| crystal | symmetry | case | theory | result |
|---|---|---|---|---|
| Fe2P2O7 | P21/c | (010) surface, 4.9 Å film | DFT (PBEsol) | ionization potential 4.86 eV |
| Au8Sb(1 1 0) surface | I4/mmm, No. 139 | 12.6 Å thin film | optB88-vdW | work function φ 5.36 eV |